Computed values

PuNi2Ga in P63/mmc by r²SCAN+rVV10 -> shear modulus G 44 GPa, E 116 GPa
Bi2SeS2 in Pnma by r²SCAN+rVV10 -> magnetic moment 0.00 μB per atom
In4 Pb1 Te7 in Pmn2<sub>1</sub>, no. 31 by r2SCAN meta-GGA -> calculated E<sub>gap</sub> 1.78 eV
In5 Sn1 in Cmmm, no. 65 by the RPA on formation and cohesion (on r²SCAN's orbitals) -> E<sub>coh</sub> (RPA) 2.58 eV atom⁻¹